Crystal & Symmetry & Case & Functional & Result \\
\hline
triclinic LiC$_5$H$_3$O$_2$N$_4$·2H$_2$O & #1 & - & r²SCAN and r²SCAN+rVV10 & refractive index for light polarized at θ = 76° from z and φ = 42° from x 1.423; refractive index for light polarized at θ = 28° from z and φ = 159° from x 1.742; refractive index for light polarized at θ = 66° from z and φ = −54° from x 1.784 \\
rhombohedral Zn$_2$InSbO$_6$ & #146 & mobile holes (h⁺) & r²SCAN + spin-orbit coupling & absolute Seebeck coefficient S(T = 900 K) at doping level N = 1e+18 cm⁻³ 878 μV/K; absolute Seebeck coefficient S(T = 900 K) at doping level N = 1e+19 cm⁻³ 680 μV/K; absolute Seebeck coefficient S(T = 900 K) at doping level N = 1e+20 cm⁻³ 482 μV/K; absolute Seebeck coefficient S(T = 900 K) at doping level N = 1e+21 cm⁻³ 284 μV/K \\
AgCrO2 & P2/c & - & r²SCAN+U & root-mean-square displacement of Ag along one axis at 298 K 0.087 Å; root-mean-square displacement of Cr along one axis at 298 K 0.062 Å; root-mean-square displacement of O along one axis at 298 K 0.072 Å \\
delafossite CuGaO$_2$ & #166 & mobile holes (h⁺) & HSE06 + spin-orbit coupling & absolute Seebeck coefficient S(T = 600 K) at doping level N = 1e+18 cm⁻³ 840 μV/K; absolute Seebeck coefficient S(T = 600 K) at doping level N = 1e+19 cm⁻³ 641 μV/K; absolute Seebeck coefficient S(T = 600 K) at doping level N = 1e+20 cm⁻³ 443 μV/K; absolute Seebeck coefficient S(T = 600 K) at doping level N = 1e+21 cm⁻³ 244 μV/K \\